Simulation summary

Calculations on CuClI in P1, No. 1 (P1-type order, 50% pairs of dissimilar atoms) with TM (remark: doubtful: it includes the strain energy of another functional's geometry) yield an energy measured from that of the P-1 ordering with an unlike-pair fraction of 54% of 12.19 meV atom⁻¹.